AgBiP2S6 (P-1) / revPBE (remark: it relaxed far from the starting structure) / formation energy: -0.24 eV per atom
SrZrO3 (Pnma) / revPBE / formation energy: -3.12 eV per atom; vs observed: formation enthalpy -1767.3 kJ/mol (298 K)